We ran PBEsol on r2SCAN geometries on diffusion of interstitial Cr in TaN (tantalum nitride) in P-62m, hexagonal (remark: not checked against measurements; may not be converged with the cell's size; a lower path may be missing) and found that its dissolution energy of Cr at the rate-limiting saddle point (reference: bulk chromium) is 8.62 eV. We ran PBEsol on r2SCAN geometries on diffusion of interstitial Re in MoSi₂ (molybdenum disilicide) in I4/mmm, tetragonal (remark: not checked against measurements; may not be converged with the cell's size) and found that its dissolution energy of Re at the rate-limiting saddle point (reference: bulk rhenium) is 8.97 eV. When diffusion of interstitial Zn in TiB₂ (titanium diboride) in P6/mmm, hexagonal is calculated with PBEsol on r2SCAN geometries (remark: not checked against measurements; may not be converged with the cell's size), the dissolution energy of Zn at the rate-limiting saddle point (reference: bulk zinc) is 10.66 eV. We ran optB86b-vdW on r2SCAN geometries on diffusion of interstitial Zn in W (tungsten) in Pm-3n, cubic (remark: not checked against measurements) and found that its dissolution energy of Zn at the rate-limiting saddle point (reference: bulk zinc) is 6.88 eV.